compound & symmetry & theory & ρ [g/cm^3] & average nearest-neighbor distance ⟨dNN⟩ [Å] & a [Å] & lattice constant c [Å] & mean bond length between the Bi site and its 4 nearest neighbours [Å] \\
\hline
Al1 Bi2 In1 & No. 160 & DFT (r2SCAN) & 6.572 & 2.812 & 4.639 & 45.54 & 2.844 \\